Calculated properties

Task: estimate the HSE06 result for Au(Si) in c-Si (charge 0, spin 1/2, about C1 symmetry, nucleus: Si with 4 Si at 2.35 to 2.36 Å, 3.81 Å from the atom with the most spin) (remark: not the lowest state that a search found; the ground state is unsure; the isotropic part lacks core polarization).
Answer: principal ²⁹Si hyperfine value (smallest in size) -15.2 MHz, principal ²⁹Si hyperfine value (middle in size) -15.8 MHz and principal ²⁹Si hyperfine value (largest in size) -29.4 MHz